Computed values

| Formula | Symmetry | Case | Theory | Remark | Highest phonon wavenumber at q = 0 (without LO–TO splitting) [cm^-1] |
|---|---|---|---|---|---|
| InS6Sb2Sc | R3m, no. 160 | -3% biaxial strain in the (0001) plane | rVV10 | without LO-TO splitting | 337 |